Calculations on the Ca-Ir-In compound CaIr₂In₃ (Cmcm) with r2SCAN yield a permittivity at 633 nm (ε1) of -0.40 and a permittivity at 633 nm (ε2) of 14. With r2SCAN+rVV10, we obtain for ICl (P2₁/c) an electron mass (along b) of 0.51 m_e, an electron mass (at 18° from [10−1]) of 0.52 m_e and an electron mass (at 21° from the normal to the ab plane) of 20 m_e. With r2SCAN, we obtain for LaAlSn (P-6m2) a width of hyperbolic range of 0.00 eV and a mean interband ε2 from 800 to 2500 nm of 43. With r2SCAN, we obtain for sulvanite Cu₃NbSe₄ (P4̄3m) an electron density of states mass of 2.5 m_e, an effective density of conduction states at 300 K of 9.8e+19 per cm³, a distance to the next conduction band of 0.51 eV, a hole mass of 0.82 m_e, a hole density of states mass of 1.9 m_e and an effective density of valence states at 300 K of 6.3e+19 per cm³. Calculations on Fr₄RhO₄ (francium rhodium oxide) (C2/m) with r2SCAN+rVV10 yield a Neel temperature of 22 K, a mean field temperature of 33 K, a Curie Weiss temperature of -32 K, a magnon bandwidth of 6.6 meV, a fastest magnon speed of 4.3 km/s and a slowest magnon speed of 2.3 km/s. Calculations on SiSe₂ (I4/mcm) with r2SCAN+rVV10 yield an electron mass (in the ab plane) of 0.53 m_e and an electron mass (along c) of 0.72 m_e. Calculations on NiRh₄Ge₂ (nickel rhodium germanide) (R3̄m) with r2SCAN yield a net moment of 0.24 μB/atom. Calculations on Zr₆FeTe₂ (zirconium iron telluride) (P6̄2m) with r2SCAN + spin-orbit coupling yield a magnetic anisotropy constant of 0.17 MJ/m³ and a magnetic anisotropy energy of 0.21 meV per magnetic atom. With r2SCAN, we obtain for Mg7Zn2Ga2 (C2/m) an interband ε2 (0.5 eV) of 155, an interband ε2 (0.75 eV) of 97, an interband ε2 (1 eV) of 79, an interband ε2 (1.25 eV) of 53, an interband ε2 (1.5 eV) of 40 and an interband ε2 (2 eV) of 21. With HSE06, we obtain for Na3LiTl4Br8 (R-3m) a theoretical band gap with spin-orbit coupling of 3.00 eV. Calculations on ZrV8W3 (P3m1) with r2SCAN yield a volume of 14.6 Å³/atom. With r2SCAN, we obtain for TiMnPd2 (I4/mmm) a volume of 15.0 Å³/atom. With r2SCAN, we obtain for Ca8Rh2Ge (Cm) a mean Bader charge (Ca) of 1.16 e, a mean Bader charge (Rh) of -3.32 e and a mean Bader charge (Ge) of -2.61 e. With r2SCAN, we obtain for the La-Ga-Sn compound La₃GaSn₂ (Pnma) a net moment of 0.00 μB/atom. Calculations on Bi₅In₂O₁₂ (bismuth indium oxide) (C2/m) with r2SCAN yield an electrons per atom (filled shells, In 5p) of 0.7, a band centre from the Fermi level (filled shells, In 5p) of -3.63 eV, an electrons per atom (filled shells, O 2p) of 4.9 and a band centre from the Fermi level (filled shells, O 2p) of -2.63 eV. With r2SCAN, we obtain for the Ta-W-Al compound TaWAl₆ (P4/mmm) a theoretical band gap of 0.00 eV. With r2SCAN+rVV10, we obtain for La₄Se₃ (lanthanum selenide) (R3̄m) a resistivity times mean free path along worst axis of 121 ×10⁻¹⁶ Ω m². Calculations on Sr₂MnGaSe₅ (strontium manganese gallium selenide) (Cmc2₁) with r2SCAN+rVV10 yield a band centre from the Fermi level (filled shells, Se 4p) of -2.45 eV. Calculations on Ca2Mg5As3N2 (I4/mmm) with r2SCAN yield a colour CIELAB (L*) of 50, a colour CIELAB (a*) of -2, a colour CIELAB (b*) of -13 and a colour CIELAB (C*) of 13. With r2SCAN+rVV10, we obtain for C₁₄H₁₆N₂O₆Zn (P1̄) an electrons per atom (filled shells, N 2p) of 3.5, a band centre from the valence band top (filled shells, N 2p) of -4.32 eV, an electrons per atom (filled shells, H 1s) of 0.6, a band centre from the valence band top (filled shells, H 1s) of -5.75 eV, an electrons per atom (filled shells, Zn 3d) of 10 and a band centre from the valence band top (filled shells, Zn 3d) of -3.69 eV. With r2SCAN+rVV10, we obtain for C₁₅H₁₆O₃S (Pc) an energy above hull of 208 meV/atom, a cohesive energy of 4.86 eV/atom and a density of 1.47 g/cm³. With r2SCAN, we obtain for Fr₃Na(O₂)₄ (I4̄2m) a mean Bader charge (Fr) of 0.90 e, a mean Bader charge (Na) of 0.90 e and a mean Bader charge (O) of -0.45 e. With r2SCAN, we obtain for the Mg-Hf-Co compound Mg₃HfCo₈ (R3m) a mean Bader basin volume (Mg) of 5.5 Å³, a mean Bader basin volume (Hf) of 14.5 Å³ and a mean Bader basin volume (Co) of 16.1 Å³. Calculations on FrPtAtO₆ (P312) with r2SCAN yield a volume of 19.3 Å³/atom.